{"formula": "orthorhombic TaWAu₈", "sg": "Cmmm", "xc": "hybrid DFT (HSE06)", "volume [Å³/atom]": 17.2}
{"formula": "rhombohedral Sc₂NS", "sg": "R3̄m", "xc": "DFT (LDA)", "volume [Å³/atom]": 13.5}